Computed values

Q: What does r²SCAN+rVV10 give for the reaction SbH3(g) → SbH2* + H* (dissociative adsorption) at the two atoms of the upper terrace's last dimer (bare Si and bare Si) on bare Si(001)-(2×1) surface with rebonded SB steps (in-plane supercell area 4.73 nm²) (remark: the steps were kept buckled, though a level form with spins is lower in some methods)?
A: The zero-point correction to the reaction energy (from the separated reactants to the product) is 0.08 eV.